Simulation summary

Calculations on LiMnP2O7 (space group C2) with r²SCAN+U yield a hole mass along an axis tilted 23° from [101] of 4.5 m_0, a hole mass along the b-axis of 4.8 m_0 and a m*_h (∥ [10−1]) of 24 m_0.
Calculations on AgMg2GaSe4 (space group I-42m, no. 121) with r²SCAN+rVV10 yield a valence-band hole effective mass within the ab plane of 1.9 m_0 and an effective mass of holes in the c direction of 2.3 m_0.
With r²SCAN+rVV10, we obtain for GdAg3Cl6 (space group C2) a m*_h (∥ [10−1]) of 0.60 m_0 and a m*_h (∥ [101]) of 12 m_0.
With r²SCAN, we obtain for CaBiO3 (space group C2/c, no. 15) a hole mass along the b-axis of 1.8 m_0, a m_h at 15° to the (100) plane normal of 2.7 m_0 and a hole effective mass m_h* at 15° from [001] of 3.9 m_0.
With r²SCAN+rVV10, we obtain for GaOF (space group Pmmn, no. 59) an effective mass of holes in the a direction of 0.65 m_0 and a hole mass along the b-axis of 2.8 m_0.
Calculations on BaFe2Cl8 (space group C2/c, no. 15) with r²SCAN+U+rVV10 yield a hole effective mass at 6° from the normal to the ab plane of 2.3 m_0 and a hole mass along the b-axis of 12 m_0.
When ZnS (wurtzite, P63mc) is measured, the hole mass is 1.4 m_e (along c, top valence band (Γ9), approximate). When ZnS (α, P63mc) is measured, the hole mass is 0.5 m_e (in the basal plane). With r²SCAN, we obtain for ZnS (space group P3m1, no. 156) a valence-band hole effective mass within the ab plane of 1.0 m_0 and an effective mass of holes in the c direction of 2.1 m_0.
Calculations on Tl3LaTm2Te6 (space group C2/m) with r²SCAN+rVV10 yield a hole effective mass at 2° from the normal to the ab plane of 0.18 m_0 and a hole effective mass perpendicular to that direction of 0.30 m_0.
Calculations on Li2Cr(CO3)(PO4) (space group P21, no. 4) with r²SCAN+U yield a hole mass along an axis tilted 3° from [10−1] of 20 m_0 and a hole mass along the b-axis of 22 m_0.
Calculations on YAgW2O8 (space group P1) with r²SCAN yield a hole mass along an axis tilted 19° from [10−1] of 2.0 m_0, an effective hole mass along a direction 19° from the a axis of 4.8 m_0 and an effective hole mass at 17 degrees from the direction perpendicular to the a–c plane of 11 m_0.
Calculations on YAg2GaS4 (space group P1, no. 1) with r²SCAN yield an effective hole mass along a direction 7° from the a axis of 0.67 m_0, a hole mass along an axis tilted 13° from [01−1] of 1.7 m_0 and a hole mass along an axis tilted 19° from [111] of 6.2 m_0.
Calculations on Ba3Mn2NbO9 (space group C2/m, no. 12) with r²SCAN+U yield a hole mass along an axis tilted 3° from [10−1] of 0.18 m_0, a hole mass along the b-axis of 3.6 m_0 and a hole mass along an axis tilted 17° from [101] of 4.6 m_0.
With r²SCAN+U+rVV10, we obtain for MnScInBr6 (space group P312, no. 149) a valence-band hole effective mass within the ab plane of 1.2 m_0 and an effective mass of holes in the c direction of 0.56 m_0.
Calculations on NbOIBr2 (space group C2, no. 5) with r²SCAN+rVV10 yield a hole mass along the b-axis of 0.96 m_0, a hole effective mass at 9° from the normal to the ab plane of 5.2 m_0 and an effective hole mass along a direction 9° from the a axis of 14 m_0.
With r²SCAN, we obtain for Ba2(OH)2ICl (space group P3m1) a valence-band hole effective mass within the ab plane of 1.4 m_0.
With r²SCAN, we obtain for Ce2AsON (space group P3m1, no. 156) a valence-band hole effective mass within the ab plane of 1.5 m_0 and an effective mass of holes in the c direction of 6.3 m_0.
With r²SCAN+rVV10, we obtain for Rb3LiNp3S8 (space group R-3m, no. 166) a valence-band hole effective mass within the ab plane of 6.3 m_0 and an effective mass of holes in the c direction of 19 m_0.
With r²SCAN, we obtain for YS2 (space group C2/m) an effective hole mass along a direction 12° from the a axis of 0.74 m_0, a hole mass along the b-axis of 1.6 m_0 and a hole effective mass at 12° from the normal to the ab plane of 2.5 m_0.
With r²SCAN, we obtain for SrEu(CN2)Br2 (space group Cm) an effective mass of holes in the a direction of 26 m_0 and a hole mass along the b-axis of 45 m_0.
Calculations on AuF2 (space group I4/mcm, no. 140) with r²SCAN yield a valence-band hole effective mass within the ab plane of 3.2 m_0 and an effective mass of holes in the c direction of 5.6 m_0.
Calculations on Ba2In5P5 (space group Pnma, no. 62) with r²SCAN+rVV10 yield an effective mass of holes in the a direction of 0.43 m_0, a hole mass along the b-axis of 1.0 m_0 and an effective mass of holes in the c direction of 1.9 m_0.
With r²SCAN, we obtain for K2C2O4 (space group Pbam) a hole mass along the b-axis of 1.7 m_0, an effective mass of holes in the a direction of 3.9 m_0 and an effective mass of holes in the c direction of 14 m_0.
With r²SCAN+rVV10, we obtain for TbHICl (space group R3m, no. 160) a valence-band hole effective mass within the ab plane of 1.2 m_0 and an effective mass of holes in the c direction of 7.0 m_0.
With r²SCAN, we obtain for K2S2O5 (space group P21/m, no. 11) a hole mass along the b-axis of 7.9 m_0, a hole effective mass m_h* at 12° from [001] of 8.2 m_0 and a m_h at 12° to the (100) plane normal of 22 m_0.